| Crystal | Case | Method | Remark | Shortest non-bonded adsorbate F to surface O distance [Å] | Largest-magnitude change in F-F bond length on adsorption (signed) [Å] |
|---|---|---|---|---|---|
| F2 adsorption complex on hydroxylated m-HfO2(-111) (2.3 terminal OH/nm², 2.3 bridging OH/nm², 2.3 H2O/nm²) | coverage 0.76 per nm², intact | r²SCAN+rVV10 | at best metastable, as a reacted form is lower in r2SCAN+rVV10 | 2.12 | 0.121 |